Computed values

With MACE-MPA-0 (machine-learned potential), we obtain for Tl4H2SeSBr2 in Pm a highest zone-centre vibration of the computed cell of 2420 cm⁻¹ and an energy of mixing from Tl2HSBr and Tl2HSeBr in the P21/m structure of 0.719 meV/atom.

With r2SCAN+D3(BJ), we obtain for Zn2BrCl3 in Fmm2 a highest zone-centre vibration of the computed cell of 304.6 cm⁻¹ and an energy of mixing from ZnCl2 and ZnBr2 in the P42/nmc structure of 2.975 meV/atom.

With rVV10, we obtain for FeAs2O in Pmc21 (-1.2% uniaxial strain along [100]) a highest zone-centre vibration of the computed cell of 511.6 cm⁻¹, a largest spin moment on one atom of 2.865 μB, an energy relative to the unstrained cell of 0.914 meV/atom and a uniaxial stress, positive in tension of -1.253 GPa.

Calculations on In2AlN3 in Pm with SevenNet-0 (machine-learned potential) yield a highest zone-centre vibration of the computed cell of 643.2 cm⁻¹.